When the (110) face of Pt2PdZnO6 in Cmmm, no. 65 is calculated with DFT (r2SCAN) (remark: may be polar), the surface energy γ is 1.8 J m-2.
When a Pd interstitial defect in zinc telluride in P6422, no. 181 is calculated with the study of a defect (r2SCAN+rVV10, against HSE06's band edges), the E_form (mid-gap Fermi level, growth conditions favoring the defect) is 0.87 eV and the ΔE_f of the interstitial (E_F at mid-gap, μ of the pure element) is 0.24 eV.
When kesterite ZnAg2SiSe4 is calculated with DFT (r2SCAN), the crystallographic density D_x is 5.38 g/cm³, the E_compound − E_competing phases is 6 meV/atom and the E_coh per atom is 3.22 eV per atom.
When the (11-216) surface of WMo3Se8 in P-6m2 is calculated with the study of adsorption in HSE06+D4 (starting from r2SCAN+rVV10's structures), the E_ads(H) from HSE06+D4 is -0.80 eV.
When ordered MnNiGe0.5Si0.5 in Pmn21, no. 31 is calculated with DFT (r2SCAN), the magnetic moment is 1.1 μ_B/atom.
We ran r2SCANh on MoNb17Ti6O36 in P1, no. 1 (remark: the magnetic order is undecided) and found that its highest magnetic moment on any atom is 0.55 Bohr magnetons and its magnetisation μ_0M is 0.01 T.
We ran r2SCAN+U+rVV10 on the (112) surface of Cu3SiO4 in I-42m (remark: may be polar) and found that its surface energy γ is 1.0 J m-2.
We ran r2SCAN+rVV10 on ordered Ba2Ge0.5Si0.5S4 in Pmc21, no. 26 and found that its magnetic moment is 0.0 μ_B/atom.
When a neutral Ca monovacancy in Ag2Ca in Imma, no. 74 is calculated with DFT (r2SCAN), the net magnetic moment of the vacancy supercell relative to the pristine supercell is 0.00 Bohr magnetons.
When TiSr3O5 in I4/mcm, no. 140 is calculated with DFT (r2SCAN), the magnetic moment is 0.0 μ_B/atom.
We ran HSE06+D3 on HgAg2SiSe3S in Cm, no. 8 and found that its mean atomic volume is 24 Å^3/atom.
When Ga2EuTe4 in Cccm, no. 66 is calculated with r2SCAN+rVV10, the crystallographic density D_x is 5.97 g/cm³, the E_compound − E_competing phases is -13 meV/atom, the E_coh per atom is 3.49 eV per atom and the N(E_F) is 0.23 per eV per atom.
We ran DFT (r2SCAN) on the (110) face of CoY3O6 in Cmc21, no. 36 and found that its H adsorption energy at an anion site is -0.89 eV.
When As2Te2S in P21/c, no. 14 is calculated with r2SCANh, the mean atomic volume is 31 Å^3/atom.
We ran DFT (r2SCAN) on lithium metavanadate in P-1, no. 2 and found that its G-modulus is 21 GPa and its modulus of elasticity in tension is 54 GPa.
When RaMo(PO4)2 in P-1 is calculated with r2SCAN+U, the bulk modulus K is 64 GPa.
When La3MgBi5 in P63/mcm is calculated with DFT (r2SCAN), the G-modulus is 14 GPa and the modulus of elasticity in tension is 39 GPa.
We ran DFT (LDA) on W3B2 in P4/mbm, no. 127 (face: (2 0 1), rich: B) and found that its surface energy of the most stable (201) termination in the B-rich limit is 3.17 J m-2 and its work function of the most stable (201) termination in the B-rich limit is 5.10 eV.
When the (101) face of Sn6CuNd2 in Cmmm, no. 65 is calculated with DFT (r2SCAN), the surface energy γ is 0.8 J m-2.
We ran DFT (r2SCAN) on the (110) face of dialuminum triselenide in Cc, no. 9 (remark: may be polar) and found that its surface energy γ is 0.5 J m-2.
When the (221) face of Al2Fe3Th in Cmmm, no. 65 is calculated with DFT (r2SCAN), the surface energy γ is 1.8 J m-2.
We ran DFT (r2SCAN) on an isolated Rh impurity in Nb3B4 in Immm, no. 71 and found that its enthalpy of solution of Rh is 0.52 eV, its enthalpy of solution of Rh at saturation is 0.90 eV and its change in crystal volume on incorporating a single rhodium impurity is -2.4 Å³.
We ran DFT (r2SCAN) on the (103) face of SnCe2O2 in I4/mmm, no. 139 and found that its work function is 2.8 eV.
When Sn2In2CuAgS8 in Imm2, no. 44 is calculated with r2SCAN+rVV10, the E_form is -0.6 eV per atom.